Calculated properties

Q: What does r2SCAN+D3(BJ) give for monoclinic SO3 (sulfuric anhydride) (P21/c) ((010)-plane biaxial strain: +1%)?
A: The maximum first-shell bond length around oxygen is 1.631 Å and the out-of-plane strain ε⊥ for the (010) orientation is -0.130 %.

Q: What does r²SCAN give for orthorhombic Ru2CuPtO8 (Immm) ((100)-plane biaxial strain: -1%)?
A: The maximum first-shell bond length around oxygen is 2.025 Å and the out-of-plane strain ε⊥ for the (100) orientation is 0.862 %.

Task: estimate the r²SCAN result for triclinic Mg2V2O7 (magnesium pyrovanadate) (P-1).
Answer: maximum first-shell bond length around oxygen 1.810 Å

Task: estimate the r²SCAN result for monoclinic ordered Hf0.75Ti0.25O2 (C2/m) ((001)-plane biaxial strain: -0.8%).
Answer: maximum first-shell bond length around oxygen 2.093 Å and out-of-plane strain ε⊥ for the (001) orientation 0.969 %

Q: What does r²SCAN give for YZr4O9 (P1)?
A: The maximum first-shell bond length around oxygen is 2.726 Å.

Q: What does r²SCAN give for orthorhombic W3S8O (Cmmm)?
A: The maximum first-shell bond length around oxygen is 2.211 Å.

Task: estimate the r²SCAN result for monoclinic AgTaO3 (silver tantalate) (C2/m) ((010)-plane biaxial strain: +0.8%).
Answer: maximum first-shell bond length around oxygen 2.266 Å and out-of-plane strain ε⊥ for the (010) orientation -0.778 %

Q: What does r2SCAN+D3(BJ) give for orthorhombic CO2 (carbon dioxide) (Pnma) (2 GPa)?
A: The maximum first-shell bond length around oxygen is 1.159 Å and the dilatation ΔV/V is -12.81 %.

Task: estimate the r²SCAN result for Sr2ZnO2Br2 (C2/m) (+0.5% biaxial strain in the (100) plane).
Answer: maximum first-shell bond length around oxygen 1.790 Å and out-of-plane strain ε⊥ for the (100) orientation -0.349 %

Task: estimate the r²SCAN result for triclinic Ca2V2O7 (calcium pyrovanadate) (P-1) ((001)-plane biaxial strain: +1%).
Answer: maximum first-shell bond length around oxygen 1.857 Å and out-of-plane strain ε⊥ for the (001) orientation -0.681 %

Task: estimate the r²SCAN result for TiGeO4 (Cmmm) (at 15 GPa).
Answer: maximum first-shell bond length around oxygen 1.938 Å and dilatation ΔV/V -5.348 %

Q: What does r²SCAN give for monoclinic CuNbO3 (C2/m) ((100)-plane biaxial strain: -3%)?
A: The maximum first-shell bond length around oxygen is 2.037 Å and the out-of-plane strain ε⊥ for the (100) orientation is 1.157 %.

Q: What does HSE give for Li2O (Pnma) (-0.8% uniaxial strain along [100])?
A: The maximum first-shell bond length around oxygen is 2.053 Å and the average Poisson strain is 0.138 %.

Q: What does HSE give for orthorhombic ordered Zr0.5Ti0.5GeO4 (Immm) (2.5 GPa)?
A: The maximum first-shell bond length around oxygen is 2.061 Å and the dilatation ΔV/V is -1.045 %.

Q: What does r²SCAN give for CdZn3W4O16 (P2) (-1% biaxial strain in the (100) plane)?
A: The maximum first-shell bond length around oxygen is 2.193 Å and the out-of-plane strain ε⊥ for the (100) orientation is 0.887 %.

Q: What does r²SCAN give for monoclinic Ba2Bi2O2S3 (C2/m) ((100)-plane biaxial strain: -2.25%)?
A: The maximum first-shell bond length around oxygen is 2.064 Å and the out-of-plane strain ε⊥ for the (100) orientation is 1.635 %.

Task: estimate the r2SCAN+D3(BJ) result for triclinic CuAgAl2C2O2Cl8 (P1) (ε_[010] = +0.75%, uniaxial).
Answer: maximum first-shell bond length around oxygen 1.131 Å and average Poisson strain -0.185 %

Task: estimate the HSE result for monoclinic YScGe2O7 (C2) ((001)-plane biaxial strain: -0.8%).
Answer: maximum first-shell bond length around oxygen 1.756 Å and out-of-plane strain ε⊥ for the (001) orientation 0.834 %

Task: estimate the r²SCAN result for orthorhombic SrO2 (strontium dioxide) (Cmcm).
Answer: maximum first-shell bond length around oxygen 1.496 Å

Q: What does r²SCAN give for orthorhombic ordered K0.5Rb0.5AgO2 (Amm2) (5 GPa)?
A: The maximum first-shell bond length around oxygen is 1.999 Å and the dilatation ΔV/V is -17.87 %.

Task: estimate the r²SCAN result for thortveitite (scandium pyrosilicate) ((100)-plane biaxial strain: +1.5%).
Answer: maximum first-shell bond length around oxygen 1.641 Å and out-of-plane strain ε⊥ for the (100) orientation -1.218 %

Task: estimate the r²SCAN result for zinc orthosilicate-III (Pnma) ((010)-plane biaxial strain: +0.5%).
Answer: maximum first-shell bond length around oxygen 1.634 Å and out-of-plane strain ε⊥ for the (010) orientation -0.477 %

Q: What does r²SCAN give for ScVO4 (P2/c) (at 6 GPa)?
A: The maximum first-shell bond length around oxygen is 1.855 Å and the dilatation ΔV/V is -3.483 %.

Q: What does HSE06+D3 give for orthorhombic LiO2Cl (Cmcm) (3 GPa)?
A: The maximum first-shell bond length around oxygen is 1.540 Å and the dilatation ΔV/V is -10.70 %.